{"formula": "Be on Ru's site in amorphous Ru50Ti50", "case": "mean over sites", "xc": "RPBE on r2SCAN geometries", "remark": "not checked against measurements; a learned potential made the glass; sites were chosen for an easy hop of the host's atom", "impurity–vacancy binding energy with a neighboring V_Ru (positive values mean attraction) [eV]": -0.37, "migration barrier into a neighboring Ru vacancy [eV]": 0.46}
{"formula": "Bi on Ru's site in amorphous Ru50Ta50", "case": "mean over sites", "xc": "r²SCAN", "remark": "not checked against measurements; a learned potential made the glass; some hops differ from the host atom's; only 1 site gave a value; sites were chosen for an easy hop of the host's atom", "impurity–vacancy binding energy with a neighboring V_Ru (positive values mean attraction) [eV]": 0.48}